DFT results

A Zn atom (bonded to 4 O at 1.82 to 2.17 Å) in reduced-density amorphous InGaZnO4 (ρ = 4.75 g cm⁻³) (undefected host, quenched structure no. 8) was studied in HSE06 on r²SCAN geometries (remark: such values missed their lab check; a learned potential made the glass), where its ⁶⁷Zn quadrupole coupling C_Q (eQV_zz/h) equals -37.2 MHz.